{"formula": "CH3CH* dissociation to CH3* + CH* on Si-terminated MoSi2(112) (tetragonal phase)", "xc": "harmonic transition-state theory on rev-vdW-DF2", "remark": "this method missed its lab check on barriers; the surface itself rearranges", "lg(k_rev/s⁻¹) at 300 °C, site-normalised, unit coverages": -9.4}
{"formula": "gaseous CBr3", "case": "name: tribromomethyl radical", "xc": "r²SCAN-D4//ωB97X-D3(BJ)", "remark": "not checked against measurements", "ionisation energy (vertical) [eV]": 8.07, "EA_v [eV]": 0.81, "EA_adiab [eV]": 2.27, "first VDE of the corresponding monoanion [eV]": 3.14}
{"formula": "t-Hf0.5Zr0.5O2:Cr (P42/nmc) with 12.5% Cr on the cation sublattice and 3.12% charge-compensating V_O on the O sublattice", "case": "0 GPa, Hf14Zr14Cr4O62 quasirandom supercell, single configuration", "xc": "hybrid DFT (HSE06)", "remark": "not checked against measurements; the tetragonal cell is distorted, and is tetragonal only on average", "calculated bandgap (counting any defect levels) [eV]": 4.02}
{"formula": "the reaction H2O* + F* → HF* + OH* on W(110)", "xc": "rev-vdW-DF2", "remark": "not checked against measurements", "reaction energy for separately adsorbed reactants and products [eV]": 0.30}
{"formula": "tetragonal Pd5AlI2", "sg": "I4/mmm, no. 139", "case": "geometry optimized at the r²SCAN level", "xc": "LAK", "remark": "without dispersion, so weakly bound layers or chains may lie too far apart", "Sharvin conductance per unit area through the (001) plane [×10¹⁵ S/m²]": 0.0648, "Sharvin conductance per unit area through the (100) plane [×10¹⁵ S/m²]": 0.186, "Sharvin conductance per unit area through the (110) plane [×10¹⁵ S/m²]": 0.236, "Sharvin conductance per unit area through the (101) plane [×10¹⁵ S/m²]": 0.184, "Sharvin conductance per unit area through the (111) plane [×10¹⁵ S/m²]": 0.233}
{"formula": "interstitial O in amorphous Ga2O3", "case": "charge 0, as a peroxide ion, with O bonded to Ga at 1.88 Å, Ga at 2.08 Å, and O bonded to Ga at 1.88 Å, Ga at 2.01 Å", "xc": "DFT (r2SCAN)", "remark": "a learned potential made the glass", "O–O bond distance [Å]": 1.472, "highest harmonic LVM wavenumber of the defect in a rigid host [cm^-1]": 910, "average partial charge of that oxygen from Bader analysis [e]": -0.71}
{"formula": "[AlMe2Cl]2 adsorbed on bare Cu(111)", "case": "coverage 0.67 per nm², intact", "xc": "r²SCAN+rVV10", "remark": "at best metastable, as a reacted form is lower in r2SCAN+rVV10", "sum of the net atomic Bader charges over the adsorbate [e]": -0.04, "adsorbate-induced work-function shift, Δφ [eV]": -0.44}
{"formula": "H2O at the mono-F-terminated Si(111) surface, one F per topmost Si", "case": "adsorbed as the whole molecule, 0.87 per square nanometre", "xc": "r²SCAN+rVV10", "remark": "an idealized termination", "sum of the net atomic Bader charges over the adsorbate [e]": 0.02, "ΔE_vac on adsorption [eV]": -0.62}
{"formula": "gas-phase insertion pathway from MoOCl4 + SiH2 to MoO(SiH2Cl)Cl3", "xc": "r²SCAN-D4//ωB97X-D3(BJ)", "remark": "the same calculation in ωB97M-V missed its lab check on transition metals' reaction enthalpies; a species has a lower, rearranged form", "heat of reaction ΔH at 298 K [kJ mol⁻¹]": -287.4}
{"formula": "gas-phase reaction Li(acnac) → Li + acnac", "case": "acnac: 4-methylamino-3-penten-2-onato", "xc": "a collision-limit estimate on CCSD(T)//PBE0-D3(BJ)", "remark": "not checked against measurements", "log10 of an upper bound on the high-pressure rate constant in s⁻¹ at 200 °C": -30.7, "log10 of an upper bound on the high-pressure rate constant in s⁻¹ at 300 °C": -22.4, "log10 of an upper bound on the high-pressure rate constant in s⁻¹ at 400 °C": -16.5}
{"formula": "polar orthorhombic (Pca21) Hf0.5Zr0.5O2 with Si on 6.25% of the cation sites", "case": "stress-free, one quasi-random Hf15Zr15Si2O64 cell, single domain, axis 1 the long one and 3 along the polarization as counted from fluorite", "xc": "r²SCAN+rVV10", "remark": "not checked against measurements", "second-order elastic constant C44 [GPa]": 81, "second-order elastic constant C55 [GPa]": 30, "second-order elastic constant C66 [GPa]": 95}
{"formula": "Mo", "sg": "Im-3m", "case": "interstitial C, under 1 bar each of CH4 and H2, if no compound forms", "xc": "PBEsol on rescaled r²SCAN geometries", "remark": "the same calculation in r2SCAN missed its lab check on heats of solution", "base-10 logarithm of the solid solubility of carbon at 100 °C in atoms per matrix atom": -24.7, "base-10 logarithm of the solid solubility of carbon at 400 °C in atoms per matrix atom": -11.2, "base-10 logarithm of the solid solubility of carbon at 800 °C in atoms per matrix atom": -4.7}
{"formula": "GaN(0001), with OH on three in four of the top Ga atoms and H2O on the rest, after adsorbing 7.6 HF per nm²", "case": "removal of one surface atom as GaF3(g), 1.05 nm² cell", "xc": "RPBE//r²SCAN+rVV10", "remark": "not checked against measurements; a rebuilt layer, which a real surface needn't reach; an upper bound; the polar slab has an unscreened field; the starting surface has a lower form", "minimum removal energy over the sites sampled, any ligands coming from the surface [eV]": 1.93}
{"formula": "single W atom on free-standing graphene with a V_C monovacancy, 4% biaxial tensile strain", "xc": "rev-vdW-DF2 on r²SCAN+rVV10 geometries", "remark": "the same calculation in r2SCAN+rVV10 missed its lab check", "E_ads at the most favorable site, referenced to the isolated atom, positive for binding [eV]": 9.91, "penetration transition-state energy vs. free atom [eV]": -7.20, "energy of the lowest-energy site referenced to the adatom on the pristine sheet [eV]": -8.96, "saddle-point energy for permeation through the sheet, relative to an adatom on the pristine sheet [eV]": -6.25}
{"formula": "3C-SiC", "case": "Be_Si", "xc": "DFT (r2SCAN)", "number of unpaired spins in charge state -1": 1, "number of unpaired spins in charge state -2": 0.0, "Be local moment for q = -1 (PAW sphere) [μ_B]": 0.02}
{"formula": "NO adsorbed on Ir(211)", "xc": "r²SCAN+rVV10//rev-vdW-DF2", "remark": "the same calculation in rev-vdW-DF2 missed its lab check", "chemisorption or physisorption energy (negative if bound) [eV]": -3.02, "formation energy relative to NH3(g), H2O(g) and H2(g) [eV]": 1.44}
{"formula": "OH-terminated amorphous SiO2 (4.1 OH nm⁻²)", "case": "reaction O-H* + Hf(OtBu)4 → O-Hf(OtBu)3* + tBuOH (Hf(OtBu)4 = tetrakis(tert-butoxo)hafnium) at a full inhibitor layer of (dimethylamino)trimethylsilane (bound by SiMe3(NMe2) + H* → SiC3H9* + C2H7N; 2.8 per nm²), less one molecule per cell,, supercell area of 1.45 nm²", "xc": "r²SCAN+rVV10", "remark": "not checked against measurements; one patch of a glass that a learned potential made; the slab has a lower form", "ΔE‡ relative to the separated reactants [eV]": -0.31, "energy barrier with respect to the adsorbed state [eV]": 0.65, "reaction energy to the adsorbed products, relative to the separated reactants [eV]": -1.01, "overall reaction energy, separated reactants to separated products [eV]": -0.38}
{"formula": "gas-phase dissociative ionization e⁻ + ScH(OMe)2 → ScH(OMe) + OCH3⁺ (rearranged) + 2 e⁻", "xc": "PBE0-D3(BJ)//ωB97X-D3(BJ)", "remark": "not checked against measurements", "thermochemical threshold Eth(0 K) [eV]": 12.20}
{"formula": "the aqueous cleavage of the P-O bond of [P(O)(OH)2-OP(O)2(OH)]⁻ by water", "case": "3 further explicit waters, in pure water, direct path with no adduct", "xc": "LC-ωPBE-D3(BJ)/SMD//B3LYP-D4", "remark": "this method missed its lab check", "ΔG‡ at 25 °C (maximum rise in G from the reactants or any prior minimum) [kJ mol⁻¹]": 128.5, "log10 of the Eyring rate constant per bond (s⁻¹) in pure water at 25 °C": -9.7}
{"formula": "the reaction SiHCl3* → SiCl3* + H* on Ni/Si-terminated NiSi(111)", "xc": "harmonic transition-state theory on RPBE//rev-vdW-DF2", "lg(k_rev/s⁻¹) at 300 °C, site-normalised, unit coverages": -2.0, "log10 of the reaction probability per gas-surface collision at 300 °C": -10.6}
{"formula": "otherwise bare amorphous Al2O3 slab carrying 9.9 adsorbed HF per nm²", "case": "cell area 1.11 nm²", "xc": "r²SCAN+rVV10", "remark": "a rebuilt layer, which a real surface needn't reach; from a provisional projection; one patch of a glass that a learned potential made; the slab may be too thin", "mean ICOHP per F–Al bond, added F with 1 Al neighbours [eV]": -7.19, "mean fluorine–aluminum bond order (ICOBI) for added fluorine bound to 1 Al": 0.57}
{"formula": "diamond-cubic Ge", "case": "Ni_Ge, spin state with total moment 2 μB for defect charge 0 and 1 μB for defect charge -1", "xc": "DFT (r2SCAN)", "remark": "the spin is unsure; this method missed its lab check", "E(0/1-) - E_VBM [eV]": 0.14, "E_CBM - E(0/1-) [eV]": 0.30, "experiment": "Ge (Fd-3m): defect level above the valence band 0.217 eV (for Ni, substitutional, single acceptor 0/-, p-type, DLTS), defect level below the conduction band 0.31 eV (for Ni, acceptor)"}
{"formula": "the gas-phase reaction TaEt5 → TaEt4 + Et", "xc": "PBE0-D3(BJ)", "initial-state Ta-C bond length for the ligand that is lost [Å]": 2.182, "overall Wiberg-Mayer bond order between the leaving ligand and the rest of the complex": 0.84, "relaxed bond force constant k_relaxed for the bond that dissociates [N/m]": 195, "net charge on the dissociating ligand in the undissociated reactant from Bader analysis [e]": -0.43, "electronic dissociation energy to frozen fragments [kJ mol⁻¹]": 324}
{"formula": "kotulskite (PdTe)", "case": "geometry optimized at the r²SCAN level", "xc": "r²SCAN + spin-orbit coupling", "product of bulk resistivity and electron mean free path for current along a, with constant mean free path [×10⁻¹⁶ Ω m²]": 14.6, "ρ₀λ product along c (constant mean free path approximation) [×10⁻¹⁶ Ω m²]": 8.40, "resistivity scaling figure of merit ρλ (constant-λ approximation, from orientation-averaged σ) [×10⁻¹⁶ Ω m²]": 11.7}
{"formula": "gaseous AlCl3(PH3)", "case": "name: trichloro(phosphine)aluminium", "xc": "B2GP-PLYP-D3(BJ)//ωB97X-D3(BJ)", "remark": "not checked against measurements", "ionisation energy (vertical) [eV]": 10.88, "EA_adiab [eV]": 0.62, "first VDE of the corresponding monoanion [eV]": 1.99}
{"formula": "coherent rutile TiO2/SnO2 multilayer with periodic (001) stacking", "case": "period: 2 + 2 cation planes, stress: 0, space group: P-421m, axes: ideal rutile, a ≤ b", "xc": "DFT (PBEsol)", "remark": "the same calculation in PBEsol on the r2SCAN+rVV10 structure missed its lab check", "electronic contribution to the permittivity along a": 5.79, "ion-clamped dielectric constant along b": 5.79, "ε^∞_cc": 6.39}
{"formula": "2H-MoS2", "case": "Au_i", "xc": "r²SCAN+rVV10 with HSE06 band edges", "remark": "a lower state may be missing; a further charge may be stable", "most positive thermodynamically stable charge state [e]": 1, "q_min (lowest stable charge state) [e]": -1}
{"formula": "monoclinic ZrO2", "sg": "P21/c", "case": "interstitial H, net spin 0 μB at charge +1 and 1 μB at charge 0", "xc": "DD-r²SCAN", "remark": "one charge is never the lowest (negative U)", "E(1+/0) - E_VBM [eV]": 5.47, "E_CBM - E(1+/0) [eV]": 0.54}
{"formula": "aqueous H2O2 oxidation, with NH3 participating, of the Si–Ge bond in a cluster mimicking SiGe (Si(GeH3)(OH)2-GeH3)", "case": "stepwise oxidation mechanism, with 3 additional explicit waters, etchant as a preformed complex at 1 M", "xc": "ωB97M-V/SMD//B3LYP-D4", "remark": "this method missed its lab check", "ΔE_elec of the reactant complex vs. separated reactants [kJ mol⁻¹]": -50.9, "ΔE_elec of TS1 (Si–O formation, H transfer) vs. separated reactants [kJ mol⁻¹]": -18.1, "adduct-intermediate electronic energy measured from the reactants at infinite separation [kJ mol⁻¹]": -50.0, "electronic energy of the second transition state relative to the separated reactants (Ge-O forms, Si-Ge breaks, O-O breaks and H transfer) [kJ/mol]": -28.5, "ΔE_elec of the product complex vs. separated reactants [kJ mol⁻¹]": -519.9}
{"formula": "hydroxylated monoclinic HfO2(-111), with 2.3 terminal OH and 2.3 bridging OH per nm²", "case": "band of the bend of OH bonded to two Hf (the lower in wavenumber of 2 such; 2 modes per cell) at the reacting site before the step O-H* + HfBr4 → O-HfBr3* + HBr, 1.3 nm² cell", "xc": "DFT (PBEsol)", "remark": "such values missed their lab check in r2SCAN+rVV10", "intensity-weighted average harmonic wavenumber [cm^-1]": 1015}
{"formula": "amorphous InGaZnO4", "case": "In atom (with a share of the trapped electrons; neighbours O at 2.09 and 2.35 Å; nearest metal Zn at 2.77 Å; 1.39 Å from the defect) at an O vacancy (charge 0; the missing O was bonded to 2 In and 2 Zn; nearest metals In at 1.4 Å, Zn at 1.8 Å, In at 2.4 Å, Zn at 2.8 Å and In at 3.8 Å)", "xc": "DFT (r2SCAN)", "remark": "not checked against measurements; a learned potential made the glass; with the core hole its sign may differ", "initial-state In 1s core-level shift (CLS) from the mean In binding energy in the defect-free film [eV]": 0.30, "initial-state contribution to the In 1s binding energy shift, referenced to the same atom with no defect present [eV]": 0.24}
{"formula": "stack of Al-doped HfO2/SiO2 on Si(001)", "case": "interface 3, the second interface of SiO2 with HfO2", "xc": "TASK", "remark": "one small model of the interface; the same calculation in HSE06 missed its lab check", "valence-band-edge difference, amorphous SiO2 minus amorphous HfO2 [eV]": -0.48, "conduction band offset, EC(a-HfO2) − EC(a-SiO2) [eV]": -2.70}